Calculated properties

According to PBEsol at r2SCAN's lattice, the nitrogen-nitrogen pair (NO–NO) in monoclinic ZrO$_{2}$ (charge +1, at a 3-fold site of O, C1 symmetry) has a length of the defect's N-N bond of 1.341 Å.